Calculated properties

When an O atom (bonded to 4 Zn; 3.52 Å from the defect) at interstitial H (charge -1; as a hydroxyl; nearest metals Zn at 2.4 Å, Zn at 2.5 Å, Zn at 2.6 Å, Ga at 2.6 Å and Zn at 3.0 Å) in amorphous In-Ga-Zn-O (In:Ga:Zn = 1:3:6) is calculated with r2SCAN meta-GGA (remark: such values missed their lab check; a learned potential made the glass; metals trap two of the electrons, and in HSE06 such forms are almost never as stable as charge +1; includes a lasting rearrangement of the glass), the ¹⁷O NMR quadrupolar coupling parameter C_Q is -2.20 MHz and the asymmetry ηQ of the quadrupole coupling tensor is 0.52.
We ran optB86b-vdW on a parallel GaSe bilayer at 50% of the interlayer displacement from AbbA BccB to AbbA CaaC stacking (sites lettered from the bottom, anions in capitals) (remark: not checked against measurements; sensitive to the choice of valence shells) and found that its stacking energy relative to AbbA BccB is 14.69 meV per unit cell and its interlayer spacing d (between the facing atomic planes) is 3.331 Å.
We ran PBEsol ΔSCF on r²SCAN+rVV10 geometries on a surface N atom (bonded to 2 Si, and to Al of the adsorbate; 1.4 Å below the adsorbate-free surface's top heavy atom) beside the adsorbed product of the step N-H* + AlMe3 → N-AlMe2* + CH4 on β-Si3N4(0001) surface with 6.0 NH2 and 6.0 NH groups per nm² (coverage 0.67 per nm²) (remark: its lab check passed, but had no case like this; the product may have lower forms) and found that its nitrogen 1s ionisation energy referred to the adsorbate-free surface's vacuum level after calibration against a single measured line is 400.01 eV and its ΔBE(N 1s) vs. the substrate peak is -0.54 eV.
We ran harmonic transition-state theory on RPBE//rev-vdW-DF2 on the reaction CH2C(CH)OH* → CH2C(CH)O* + H* on Ru(10-11) and found that its log10(kf/s⁻¹) at 200 °C is 4.9, its log10(kf/s⁻¹) at 300 °C is 6.3, its log10(kf/s⁻¹) at 400 °C is 7.3 and its log10 of the reverse rate constant in s⁻¹ at 300 °C, per site at unit coverages is 3.6.
When TiCl4 adsorbed at the bare (110) facet of RuO2 (coverage 0.85 per nm², intact) is calculated with r²SCAN+rVV10 (remark: this method missed its lab check; the slab's magnetism is unchecked; the slab's magnetism is probably much exaggerated; at best metastable, as a reacted form is lower in r2SCAN+rVV10), the energy of adsorption, negative when adsorption is favorable is -1.36 eV.
When the point defect Na_B in cubic BN (charge -2, no free-carrier scattering, 1e20 defects/cm³) is calculated with r²SCAN + T-matrix and Boltzmann transport (remark: this method missed its lab check on dopants that give free carriers), the lattice thermal conductivity κL at room temperature in the mass-only approximation for defect scattering is 599 W/m-K.
When an isolated slab with 3 metal-atom layers built from bulk ferroelectric Pca21 HfO2 in the (111) orientation (polar axis c, bare) is calculated with r²SCAN+rVV10 (remark: not checked against measurements), the avg. bond length (cation layer no. 1 from the +P surface) is 2.101 Å, the avg. bond length (cation layer no. 2 from the +P surface) is 2.123 Å and the avg. bond length (cation layer no. 3 from the +P surface) is 2.107 Å.
When TiO2:Te (rutile, 3 Te_Ti in 8 f.u.) (one quasi-random cell, stress-free, space group C2) is calculated with DFT (PBEsol) (remark: not checked against measurements), the lowest Γ-point optical phonon frequency (24-atom cell, no LO-TO splitting) is 79 cm-1 and the highest long-wavelength optical phonon frequency (24-atom cell, no longitudinal-transverse splitting) is 767 cm-1.
When polar orthorhombic (space group No. 29) Hf0.5Zr0.5O2 co-substituted with Al (3.12% of cation sites) and Ga (3.12% of cation sites) plus compensating O-site vacancies (1.56% of O sites) (stress-free, one quasi-random Hf15Zr15AlGaO63 cell, single domain, axis 1 the long one and 3 along the polarization as counted from fluorite) is calculated with HSE06 hybrid DFT (remark: not checked against measurements), the piezoelectric tensor element e33 is -1.18 C m⁻², the piezoelectric tensor element e31 is -1.91 C m⁻², the piezoelectric tensor element e32 is -1.51 C m⁻², the piezoelectric tensor element e15 is -0.32 C m⁻² and the piezoelectric tensor element e24 is 0.86 C m⁻².
When Si3Ge (P-4m2) with P on 3.12% of the Ge sites (3.8×10²⁰ cm⁻³) (ordered alloy, periodic array of neutral dopants, at the undoped r2SCAN lattice, no spin-orbit coupling) is calculated with HSE06 on r²SCAN geometries (remark: not checked against measurements), the energy of the conduction valley at 0.33 of the way from Γ to Z relative to the band edge (undoped host) is 0.180 eV and the change on doping in the energy of the conduction valley at 0.33 of the way from Γ to Z relative to the band edge is 0.027 eV.
We ran r²SCAN + T-matrix and Boltzmann transport on Co on Si's site in diamond cubic Si (Fd-3m) (charge -1, no free-carrier scattering, 1e20 defects/cm³, 300 K, relaxation-time approximation) (remark: this method missed its lab check on dopants that give free carriers; rough, as its electronic state depends on the k-points; its structure depends on the supercell's size) and found that its phonon frequency at 50% cumulative lattice thermal conductivity is 1.7 THz and its phonon mean free path (MFP) at which cumulative κ reaches 50% of the total is 400 nm.
When the gas-phase ion-pair formation e⁻ + HfCp2 → HfCp⁺ + Cp⁻ + e⁻ is calculated with r²SCAN-D4//ωB97X-D3(BJ) (remark: not checked against measurements; a ground state's spin is unsure), the thermodynamic threshold energy at 0 K is 8.86 eV.
We ran r2SCAN meta-GGA on ML GeS (structure type: SnS) (at +2% strain along the armchair axis with the other axis held, uniform polarization reversal at fixed lattice) (remark: not checked against measurements) and found that its transition barrier between opposite polarization states is 751.26 meV per 4-atom cell.
We ran HISS on ordinary oxygen site in the vicinity of the interface of amorphous HfO2 on amorphous InGaZn4O7 (0.8 Å into the amorphous HfO2 from interface 2, total charge +1, reaction: O-H → H on another O, sought towards the channel's middle) (remark: one path at one site in one model; an end point may not be fully relaxed; may include a change elsewhere in the stack; not checked against measurements) and found that its Ea,fwd is 0.19 eV, its backward barrier is 0.23 eV and its energy change of the reaction (products minus reactants) is -0.04 eV.
When Al(CH3)2F adsorbed on the Al-terminated Al3Ta(110) surface is calculated with rev-vdW-DF2, the change in zero-point energy upon adsorption is 0.03 eV, the sum of net atomic Bader charges over the adsorbate is -0.89 e, the ΔΦ (after minus before adsorption) at one adsorbate per 1.4 nm² is -0.02 eV and the highest harmonic vibrational frequency of the adsorbate is 2995 cm-1.
When CH3C* → CH3* + C* on Ir(111) is calculated with optB88-vdW//rev-vdW-DF2 (remark: not checked against measurements), the ΔEr (each adsorbed species calculated separately) is 0.97 eV.
When the net ALD reaction WCl5(g) + 9/2 SiH3CH3(g) → WSi2(s) + 9/2 CH3(g) + 27/4 H2(g) + 5/2 SiCl2(g) is calculated with RPBE//rev-vdW-DF2 (remark: this method missed its lab check, putting depositions too far uphill), the electronic energy change of the reaction, ΔE is 8.62 eV, the reaction free energy ΔG(T = 200 °C, pi = 1 bar for each gas) is 2.75 eV, the reaction free energy ΔG(T = 300 °C, pi = 1 bar for each gas) is 1.70 eV and the reaction free energy ΔG(T = 400 °C, pi = 1 bar for each gas) is 0.64 eV.
We ran B3LYP-D4/C-PCM on the first transition state in the aqueous cleavage of the Si-Si bond of SiH(SiH3)(OH)-SiH3 (a cluster model of silicon) by HF2⁻ (3 further explicit waters, etchant at 1 mol/L, associative path; at this point: Si-F forms and 2 H transfers) and found that its Si-Si bond distance (bond to the leaving group) is 2.391 Å, its imaginary frequency magnitude is 136 cm-1, its d(Si–F) of the forming bond is 2.170 Å and its ∠(incoming group···central atom–leaving group) is 179 deg.
When the Al adatom on the Ca-terminated C15 Al2Ca(311) surface (ideal cut, lowest-energy termination) is calculated with RPBE (remark: not checked against measurements; this ideal face wouldn't be stable in equilibrium), the effective formation energy, measured from the perfectly stoichiometric bulk crystal at 300 °C is 0.07 eV.
When the point defect Cd_Rh in Rh is calculated with DFT (PBEsol) (remark: this method missed its lab check), the principal value of the isotropic elastic dipole tensor, P (positive = expansive) is 8.4 eV.
When Sc4Ir7Ge6 (Im-3m) (r2SCAN structure) is calculated with PBEsol + Boltzmann transport with a constant relaxation time (remark: the same calculation in r2SCAN missed its lab check on Hall coefficients for a constant mean free path), the weak-field ordinary Hall coefficient at 295 K is -1.63 ×10⁻¹⁰ m³/C.
We ran ωB97M-V//ωB97X-D3(BJ) on the reaction SiF3Br(g) + e⁻ → SiF3⁻(g) + Br(g) (remark: not checked against measurements) and found that its thermodynamic threshold energy at 0 K is 1.70 eV.
When Me2AlCl on bare GaAs(110) (coverage 0.74 per nm², intact) is calculated with HSE06-D3//r²SCAN+rVV10 (remark: the same calculation in r2SCAN+rVV10 missed its lab check), the adsorption energy with respect to 1/2 (AlMe2Cl)2(g) is -1.11 eV.
When the band of the bend of NH bonded to three Al (the lower in wavenumber of 2 such; one mode per cell) at the reacting site before the step N-H* + MoO2Cl2 → N-MoO2Cl* + HCl on AlN(10-10) passivated with one NH2 group on every outermost Al and one H atom on every outermost N (0.9 nm² cell) is calculated with r²SCAN+rVV10, the harm. freq. is 950 cm-1 and the harmonic vibrational frequency upon H-to-D isotopic substitution is 752 cm-1.
We ran optB88-vdW//rev-vdW-DF2 on the reaction cyclo[CH2CH2CH2CH2CHCH]* → cyclo[CH2CH2CH2CHCHCH]* + H* on Si-terminated Mo3Si(110) (remark: not checked against measurements) and found that its ΔEr (each adsorbed species calculated separately) is 0.03 eV.
When the reaction FeOCl(g) + e⁻ → FeO⁻(g) + Cl(g) is calculated with CCSD(T)//ωB97X-D3(BJ) (remark: not checked against measurements; some of this molecule's thresholds have a large triples correction; a ground state's spin is unsure), the thermodynamic threshold energy at 0 K is 2.68 eV.
We ran r2SCAN meta-GGA on Ti on Cu's site in Cu (Fm-3m) (remark: not checked against measurements) and found that its dissolution energy of Ti, referenced to bulk Ti is 0.16 eV.
When rock salt Al0.83Sc0.17N with La on 4.17% of the cation sites (stress-free, one quasi-random Al38Sc8La2N48 cell) is calculated with HSE06 on r²SCAN+rVV10 geometries (remark: the same calculation in r2SCAN+rVV10 missed its lab check), the relative energy (wurtzite phase = 0) is 332.9 meV per formula unit.
When Ni on Ga's site in β-Ga2O3 (C2/m) (octahedral Ga site, charge -1, 2 unpaired electrons, no free-carrier scattering, 1e20 defects/cm³) is calculated with r²SCAN + T-matrix and Boltzmann transport (remark: this method missed its lab check on dopants that give free carriers; the defect's scattering is probably a little low; leaves out scattering by the defect's spin or reorientation; the longest shear waves are probably too slow), the mean phonon relaxation rate due to defect scattering at 1 THz is 0.050 ns⁻¹.
We ran transition-state theory on r²SCAN+rVV10 on tetrakis(dimethylamido)titanium adsorbed on a full inhibitor layer of bis(dimethylamino)dimethylsilane (bound by SiMe2(NMe2)2 + H* → SiC4H12N* + C2H7N; 2.0 per nm²), less one molecule per cell, on amorphous TiO2 surface with an OH density of 4.1 nm⁻² (1.46 nm² cell, gas at 10 Pa) (remark: not checked against measurements; one patch of a glass that a learned potential made; with estimated vibrations) and found that its log10 of the equilibrium fractional coverage by the intact molecule at 250 °C, ignoring reactions is -6.5.
We ran r2SCAN meta-GGA on a Zn atom (bonded to 4 O at 1.97 to 2.06 Å) in non-crystalline InGaZnO4 formed by cooling at 3 kelvin per picosecond (defect-free, quenched sample 4) (remark: such values missed their lab check; a learned potential made the glass) and found that its nuclear quadrupole coupling constant C_Q of ⁶⁷Zn is 24.9 MHz and its asymmetry ηQ of the quadrupole coupling tensor is 0.29.
We ran r²SCAN+rVV10 on the reaction Si-O + HF → Si-F + H-O of one molecule with one Si-O bond in porous OSG (SiCOH) with CH3/Si = 2/3 (Si27C18O45H54 cell) (mean over 3 typical bonds) (remark: barely checked against measurements; the glass is a bond-switching model; probably about 0.2 eV too low, to judge by coupled cluster on molecules) and found that its energy of the transition state with respect to the separated reactants (free molecule and glass) is 0.89 eV and its reaction barrier measured from the molecule's most stable state beside the bond is 1.35 eV.